Computed values

1. Ni3Ge2 in Pmma: HSEsol density of states within about 0.2 eV of the Fermi level 0.369 states/eV per atom
2. monoclinic PtPd3Ni4Si8 in Pm: HISS density of states within about 0.4 eV of the Fermi level 0.197 states/eV per atom
3. tetragonal lithium bromide (LiBr) in P42/mnm: r2SCAN (remark: doubtful: two programs disagree under PBEsol) lattice constant c 4.213 Å
4. cubic Co2ZnSi in Fm-3m, (110) surface plane, 7.9 Å film: vdW-DF-cx density of states within about 0.2 eV of the Fermi level 0.813 states/eV per atom
5. LaO2 in P-1, Cl substituting for O (site 3 of 3), 1 in 18: LDA (remark: doubtful: it includes the strain energy of another functional's geometry) substitution energy -0.51 eV
6. monoclinic Hf3SnO8 in P2, point defect S_O (site 1 of 4), 1 in 16: MACE-MPA-0 (machine-learned potential) substitution energy 4.87 eV
7. cubic UNi4Al in F-43m, point defect Tl_Al, 1 in 4: r²SCAN+SOC substitution energy 1.45 eV
8. tetragonal Ti2TaMo3 in P4mm: EAM (force field) elastic constant C44 99.91 GPa, Poisson's ratio (Hill average) 0.307, longitudinal speed of sound in a polycrystal 5.625 km/s, transverse speed of sound in a polycrystal 2.967 km/s, elastic Debye temperature 388.1 K
9. tetragonal PtPd4MgGe in P4/mmm: v2-sregTM density of states within about 0.4 eV of the Fermi level 0.693 states/eV per atom
10. tetragonal Ba2LiAg3Ge4 in P-4m2: r2SCAN density of states within about 0.4 eV of the Fermi level 0.496 states/eV per atom
11. tetragonal BaRuAs in P4/nmm: r2SCAN volume 29.2 Å³ per atom
12. tetragonal MgSc5Pt4 in P4/mmm: r2SCAN lattice constant a 3.337 Å, lattice constant c 16.83 Å, density 9.124 g/cm³, mean distance to the nearest neighbour 2.854 Å, shortest distance between two atoms 2.795 Å